DFT results

Formula, Symmetry, Case, Method, Result
Cs3Nb2Cl9 (cesium niobium chloride), P63/mmc, -, r²SCAN+rVV10, formation energy per atom -2.01 eV/atom
LiMg2OsH7 (lithium magnesium osmium hydride), P63/mmc, -, r²SCAN shifted to the HSE06 gap, long-wavelength refractive index 1.99; clamped-ion dielectric permittivity ε(∞) 3.95; real part of the complex refractive index at 589 nm 2.03; zero-frequency electronic birefringence Δn(0) 0.091; birefringence Δn at 589 nm 0.102; constringence 32
intermetallic SrAgAl3, I4mm, -, r²SCAN, average Bader volume of Sr 19.3 Å³; average Bader volume of Ag 31.0 Å³; average Bader volume of Al 19.6 Å³
Sr2NiPd3Ge4 (strontium nickel palladium germanide), P-4m2, -, r²SCAN, per-atom electron population of the occupied Ge(4p) states 3.1; band center ε_4p − EF of occupied Ge states -3.02 eV
Na2CaPbBr6 (sodium calcium lead bromide), R3, -, r²SCAN shifted to the HSE06 gap + SOC, index of refraction at 589 nm for light polarized perpendicular to the c-axis 1.97; nc(589 nm) 1.96
intermetallic MgIr3Al2, Cmmm, -, r²SCAN, average Bader volume of Mg 4.5 Å³; average Bader volume of Ir 23.0 Å³; average Bader volume of Al 4.3 Å³
intermetallic Sr2Pd5Pt5, Pmmm, -, r²SCAN, shortest Pt–Pt distance 2.68 Å; dNN(Pd–Pt) 2.69 Å; shortest Pd–Pd distance 2.71 Å; dNN(Sr–Pd) 3.11 Å
intermetallic SmRhSn, P-62m, 119Sn Mössbauer parameters, r²SCAN, δ(Sn) relative to CaSnO3 or SnO2 1.74 mm/s; tin quadrupole splitting Δ 0.47 mm/s; principal EFG component Vzz at the Sn site -5.44 ×10²¹ V/m²; asymmetry parameter η of the Sn EFG tensor 0.47
LaYPt, P4/nmm, -, r²SCAN, elastic stiffness constant C11 88.1 GPa; elastic stiffness constant C12 42.8 GPa; elastic stiffness constant C13 56.1 GPa; elastic stiffness constant C33 113 GPa; elastic stiffness constant C44 2.7 GPa; elastic stiffness constant C66 23.1 GPa
Ti5Pd4P4, I4/m, -, r²SCAN, calculated bandgap 0.00 eV
CeFeSb2 (cerium iron antimonide), C2/m, -, r²SCAN, V/N 24.8 Å³/atom
Cs2CeThSe4 (cesium cerium thorium selenide), P2/m, -, r²SCAN+rVV10, Fermi-level DOS including spin-orbit effects 0.70 per eV per atom